DFT results

* In3Te4 (R-3m, rhombohedral), isolated sheet, 2 layers thick: PBE+D3 work function 4.95 eV
* PbSnSb2(11-20) surface (R3m, rhombohedral), 6.2 Å thin film: DFT-PBE work function 4.09 eV
* tungsten digermanide(110) surface (I4/mmm, tetragonal), 9.5 Å thin film: DFT-PBE work function 4.42 eV
* Zr2Si (I4/mcm), (101) surface, 8.2 Å film: DFT-PBEsol work function 3.40 eV
* LaIrP(110) surface (I4_1md, tetragonal), 7.3 Å thin film: DFT-PBEsol work function 3.48 eV
* CdI2-type rhodium ditelluride(10-10) surface, 10.2 Å thin film: DFT-PBE work function 4.69 eV
* metallic silver, (001)-cut slab, approximately 10 Å thick, with Cu on the outermost Ag sites: DFT-PBE work function 4.32 eV
* TiNbRu2(110) surface (Fm-3m, cubic), 8.7 Å thin film: DFT-PBEsol work function 4.53 eV
* TiSnSSe3 (Pm, monoclinic), isolated sheet, 2 layers thick: PBE+D3(BJ) work function 5.69 eV
* hexagonal molybdenum monophosphide(11-20) surface, 8.1 Å thin film: DFT-PBE work function 4.57 eV
* SnPb2SiCGe3 (Amm2), (010) surface, 20.7 Å film: DFT-PBEsol work function 4.41 eV
* indium monobismuthide(100) surface (P4/nmm, tetragonal), 14.7 Å thin film: revPBE work function 3.93 eV
* AuIn2(100) surface (P4/nmm, tetragonal), 7.1 Å thin film: DFT-PBE work function 3.84 eV
* Hf3Sb(0001) surface (P6_3/mmc, hexagonal), 7.7 Å thin film: PBE+rVV10L work function 4.13 eV
* Ag2CuSn(010) surface (P2_1/m, monoclinic), 9.3 Å thin film: PBEsol+D3(BJ) work function 4.59 eV
* MoPI (P63mc), sheet, 1 layer: DFT-r2SCAN (remark: doubtful) work function 3.39 eV
* Co2CSe(100) surface (Pmn2_1, orthorhombic), 5.6 Å thin film: PW91 work function 5.06 eV
* germanium(II) telluride, antimony-for-germanium substitution in a sheet, with 5.56% antimony: DFT-PBE work function 3.52 eV
* NbAs2 (C2/m), (100) surface, 16.4 Å film: DFT-PBE work function 4.72 eV
* TiNbN2(11-20) surface (P-6m2, hexagonal), 7.3 Å thin film: DFT-PBEsol work function 4.02 eV
* molybdenum, (001)-cut slab, approximately 11 Å thick, with Ta on the outermost Mo sites: DFT (LDA) work function 4.29 eV
* MgIn2, (010)-cut slab, ~9 Å thick ({001} of the parent tetragonal lattice), outermost In replaced by Al: DFT (LDA) (remark: doubtful) work function 3.94 eV
* Li5In4, (0001)-cut slab, ≈9-Å-thick layer, film plane {111} in the underlying cubic frame, outermost Li exchanged for Cd: DFT (LDA) (remark: doubtful) work function 4.35 eV
* HfTiGeSi3(100) surface (C2, monoclinic), 6.5 Å thin film: DFT (LDA) work function 4.18 eV